Compound; Space group; Theory; Result
SnP7; P21/c; r2SCAN meta-GGA; "elastic constant (C11) 154 GPa; elastic constant (C12) 6.9 GPa; elastic constant (C13) 8.0 GPa; elastic constant (C22) 50.1 GPa; elastic constant (C23) 13.5 GPa; elastic constant (C33) 53.7 GPa"
Pt₂ZrSi; Cmcm; r2SCAN meta-GGA; "elastic constant (C44) 74.5 GPa; elastic constant (C55) 97.9 GPa; elastic constant (C66) 73.3 GPa"
NbMnNi₄; C2/m; r2SCAN meta-GGA; elastic constant (C46) -5.7 GPa
La₆SiSb₂S₃; C2/m; r2SCAN+rVV10; "elastic constant (C11) 149 GPa; elastic constant (C12) 26.3 GPa; elastic constant (C13) 25.4 GPa; elastic constant (C22) 119 GPa; elastic constant (C23) 63.8 GPa; elastic constant (C33) 115 GPa"
Zr₂CrPd; P4/mmm; r2SCAN meta-GGA; "elastic constant (C11) 186 GPa; elastic constant (C12) 77.1 GPa; elastic constant (C13) 94.6 GPa; elastic constant (C33) 139 GPa; elastic constant (C44) 54.9 GPa; elastic constant (C66) 47.1 GPa"
ZnTe; P63mc; r2SCAN+rVV10; "elastic constant (C11) 88.2 GPa; elastic constant (C12) 38.7 GPa; elastic constant (C13) 29.2 GPa; elastic constant (C33) 99.5 GPa; elastic constant (C44) 21.4 GPa"
Ag2ZnSnTeS3; Cm; r2SCAN+rVV10; "elastic constant (C44) 21.8 GPa; elastic constant (C55) 17.7 GPa; elastic constant (C66) 7.2 GPa; elastic constant (C15) -0.6 GPa; elastic constant (C25) -1.3 GPa; elastic constant (C35) -0.3 GPa"
SrRhZn₃; C2/m; r2SCAN meta-GGA; "elastic constant (C11) 78.6 GPa; elastic constant (C12) 34.1 GPa; elastic constant (C13) 39.9 GPa; elastic constant (C22) 130 GPa; elastic constant (C23) 65.1 GPa; elastic constant (C33) 132 GPa"